DFT results

Calculations on monoclinic ZnHfSiO5 (C2/c) with SevenNet-0+D3(BJ) (machine-learned potential) (remark: without LO-TO splitting) yield a highest zone-center phonon frequency of 974 cm-1.
Calculations on trigonal SrLaCu2As2 (P-3m1) with GGA-PBEsol yield a bulk modulus of 78 GPa.
Calculations on tetragonal PtNi2Ga (P4/mmm) with PET-OMat-S (machine-learned potential) (remark: without LO-TO splitting) yield a highest zone-center phonon frequency of 242 cm-1.
With r2SCAN+rVV10, we obtain for Y2NiZn (Amm2) a volume of 21 Å³/atom.
Calculations on LiTlS (P3m1) (+1.12% shear strain between [0001] and [1-100]) with HSEsol yield a computed smallest direct gap of 2.478 eV.
With mBEEF, we obtain for hexagonal Ca7Be (P-6m2) a density of states within about 0.4 eV of the Fermi level of 1.103 states/eV per atom.
Calculations on trigonal SnZnS2 (P-3m1) with PET-MAD-S 1.6 (machine-learned potential) (remark: without LO-TO splitting) yield a highest zone-center phonon frequency of 250 cm-1.
With GGA-PBEsol, we obtain for CaLa2Ir (R3m) (at 4 GPa) a lowest optical phonon at the zone centre (negative if imaginary) of 68.54 cm⁻¹.
Calculations on orthorhombic InAl2P3 (Pmn2_1) (at the lattice parameters of InAl2As3) with HSE yield a computed band gap of 2.0 eV.
With HSE, we obtain for orthorhombic Hf3SiC (Cmcm) a density of states within about 0.2 eV of the Fermi level of 0.387 states/eV per atom.
Calculations on hexagonal RbGaGe (P6_3/mmc) with GGA-PBEsol (remark: without LO-TO splitting) yield a highest zone-center phonon frequency of 265 cm-1.
Calculations on cubic TiAl7 (Fm-3m) with LDA yield a density of states within about 0.2 eV of the Fermi level of 0.648 states/eV per atom.